Computed values

Crystal; Space group; System; Theory; Substitution energy [eV]
rock-salt InN; Fm-3m; Hg substituting for In, 1 in 16; vdW-DF2; 2.81